First-principles data

crystal & system & functional & remark & result \\
\hline
SiO$_2$(101) (α-cristobalite, single SiOH: 4.9 nm⁻²) & surface O atom (bonded to Si, and to Hf of the adsorbate; 0.2 Å below the adsorbate-free surface's top heavy atom) beside the adsorbed product of the step O-H* + HfCp2Cl2 → O-Hf(C5H5)2Cl* + HCl, 0.61 nm⁻² coverage & r2SCAN on r2SCAN+rVV10 geometries & the product may have lower forms & Bader charge of O (ground state) -1.46 e; Bader charge of O (with the core hole, counting its charge) -0.84 e \\
bare monoclinic-phase HfO$_2$ ($\bar{1}$11) substrate & O atom (bonded to H and C, and to Hf of the surface) of intact adsorbed HCOOH, 0.76 nm⁻² coverage & r2SCAN on r2SCAN+rVV10 geometries & at best metastable, as a reacted form is lower & Bader charge of O (ground state) -1.16 e; Bader charge of O (with the core hole, counting its charge) -0.80 e; adsorbate's gain of Bader electrons with the core hole (which overstates the charge transfer) 0.27 \\
hydroxylated α-Al$_2$O$_3$(0001) surface with 5.1 terminal and 5.1 bridging OH groups per nm² & surface O atom (bonded to 3 Al; 2.4 Å below the surface's top heavy atom; one of 14 alike) & r2SCAN on r2SCAN+rVV10 geometries & - & Bader charge of O (ground state) -1.65 e; Bader charge of O (with the core hole, counting its charge) -0.92 e \\